Calculated properties

Formula  Symmetry  Case  Theory  Remark  Result
Pr3Si6N11  P4bm, #100  -  HSE06 hybrid DFT  4f levels left out  calculated minimum direct band gap 4.06 eV
BiZnO3  R3, #146  -  r2SCAN meta-GGA  -  elastic shear modulus 34 GPa; Young's modulus 95 GPa
Sc2SiO5  C2/c  -  DD-RSH-CAM  -  calculated VBM–CBM gap 8.60 eV
ordered CdTe0.5Se0.5(112) surface  P-4m2, #115  -  r2SCAN meta-GGA  -  Ead (intact CH4, r2SCAN) -0.11 eV
Rb2MgBr4(211) surface  I4/mmm, #139  -  r2SCAN+rVV10  -  surface energy per unit area 0.27 J m⁻²
Nb2Te  C2/m, #12  -  r2SCAN+rVV10  -  D_calc 8.32 g/cm^3; E_compound − E_competing phases 5 meV atom⁻¹; cohesive energy Ec 5.69 eV per atom; density of states at the Fermi energy 0.49 per eV per atom
calcium ferrite (CaFe2O4)  -  (101) face, slab: large  r2SCAN meta-GGA  -  r2SCAN-calculated hydrogen adsorption energy ΔE_H -1.264 eV
Ni8ZnSi2(031) surface  Immm, #71  no spin  r2SCAN meta-GGA  -  electron work function 4.83 eV
MnCuAl2  P4/mmm, #123  -  r2SCAN meta-GGA  -  magnetic moment per atom 0.00 μB/atom
TiV5C4(11-2) surface  C2/m, #12  -  DFT (PBEsol)  -  surface energy per unit area 2.31 J m⁻²
Cd2Zn  Fm-3m, #225  -  r2SCAN meta-GGA  -  E_f 0.06 eV per atom
barium magnesium diphosphate (BaMgP2O7)  P2_1/c, #14  -  r2SCAN meta-GGA  -  K0 64 GPa